{"formula": "a-GaZnO (Ga:Zn = 5:1)", "case": "O atom (bonded to 3 Ga and 1 Zn; 2.26 Å from the defect) at an O vacancy holding one H (charge -1; as H on metal; the missing O was bonded to 3 Ga; nearest metals Ga at 1.6 Å, Ga at 1.7 Å, Ga at 2.1 Å, Ga at 3.2 Å and Ga at 3.6 Å)", "xc": "r2SCAN", "remark": "such values missed their lab check; a learned potential made the glass; metals trap two of the electrons", "C_Q(¹⁷O) [MHz]": 4.47, "η (EFG)": 0.31}
{"formula": "amorphous In-Ga-Zn oxide (In:Ga:Zn = 2:3:1)", "case": "In atom (with a share of the trapped electrons; neighbours O at 2.17, 2.18, 2.19 and 2.20 Å; nearest metal Ga at 2.63 Å; 1.56 Å from the defect) at an O vacancy (charge 0; the missing O was bonded to 1 In, 2 Ga and 1 Zn; nearest metals In at 1.6 Å, Ga at 1.7 Å, Ga at 2.3 Å, Zn at 2.8 Å and Ga at 3.4 Å)", "xc": "r2SCAN ΔSCF", "remark": "not checked against measurements; a learned potential made the glass", "ΔE_B(In 3d) with respect to the pristine-film In average [eV]": -0.41}
{"formula": "additional bismuth atom in the amorphous TiN matrix", "case": "inserted into the largest voids, then relaxed, average over sites", "xc": "r2SCAN", "remark": "a learned potential made the glass", "q_Bader(Bi) at the lowest-barrier saddle point [e]": -0.72, "QTAIM atomic volume of Bi at the saddle point of the hop with the smallest migration barrier [Å³]": 29.6, "local magnetic moment of Bi at the transition state of the lowest-barrier jump [μ_B]": 0, "NN distance of Bi (saddle point, lowest-barrier hop) [angstrom]": 2.61}
{"formula": "aqueous-phase oxidation of GeH2(OH)-SeGeH3 (a model cluster for GeSe) with H2O2 at the Ge-Se bond", "case": "extra explicit H2O: 3, etchant: 1 mol/L, reaction type: multistep oxidation", "xc": "ωB97M-V/SMD//B3LYP-D4", "remark": "this method missed its lab check", "Gibbs free energy of the reactant complex relative to the separated reactants at 25 °C [kJ/mol]": 22.9, "Gibbs energy of the first intermediate relative to the separated reactants (with the bond whole after the oxidant has split, 25 °C) [kJ/mol]": -77.0, "ΔG(separated reactants → TS2) at 25 °C with 2 H transfers in TS2 [kJ/mol]": -59.1, "Gibbs energy of the second intermediate relative to the separated reactants (with the bond whole after the oxidant has split, 25 °C) [kJ/mol]": -93.7, "Gibbs energy of the third transition state relative to the separated reactants (Ge-O forms, Ge-Se breaks and H transfer, 25 °C) [kJ/mol]": -77.0, "relative Gibbs energy of the post-reaction complex (25 °C, separated reactants as zero) [kJ/mol]": -173.2}
{"formula": "single Ta atom adsorbed at an A-type, square-microfaceted step of Pt(111)", "xc": "PBEsol", "remark": "the adatom is metastable, as it's lower once it enters or rearranges the surface", "energy at the lower step edge relative to the terrace [eV]": -1.766}
{"formula": "gallium(III) arsenide", "sg": "F-43m, No. 216", "case": "B on Ga's site at the Ga core of the Lomer edge dislocation, Burgers vector 1/2⟨110⟩, line along ⟨110⟩, glide plane (001), core structure: 5/7 ring, one defect per 16.0 Å of line", "xc": "HSE06 on r2SCAN geometries", "remark": "not checked against measurements; the crystal between the cell's cores is strongly sheared", "stable q (core site, E_F 47% of the way from VBM to CBM) [e]": 0.00, "lowest-formation-energy charge state in the bulk crystal, E_F − E_V = 47% of E_g [e]": 0.00}
{"formula": "O_i defect in amorphous In-Ga-Zn oxide, cation ratio In:Ga:Zn = 5:1:6", "case": "at a site where it rests at charge 0 as a peroxide ion, with O bonded to Ga at 1.88 Å, In at 2.37 Å, and O bonded to Zn at 2.01 Å, Zn at 2.12 Å, In at 2.36 Å, Fermi level at the conduction band minimum, against ½O2", "xc": "DD-PBE0", "remark": "a learned potential made the glass; not checked against measurements, and a related check on crystals missed; a single hole may be bound too weakly; one site in one model; includes a lasting rearrangement of the glass", "formation energy in charge state -1 [eV]": 0.07}
{"formula": "β-Si3N4(0001) surface with 6.0 NH2 groups and 6.0 NH groups per nm²", "case": "etch step (*N)2(*NH)SiF + HF(g) + H2O(g) → (*N)2SiF2···*NH2 + H2O(g) (HF adding across the Si-N back bond (to *NH), with H2O as the proton's relay; biaxially strained by +4%), in-plane cell area of 1.62 nm²", "xc": "r2SCAN+rVV10", "remark": "not checked against measurements", "total adsorption energy of the two co-adsorbed reactants (negative for exothermic adsorption) [eV]": -1.45}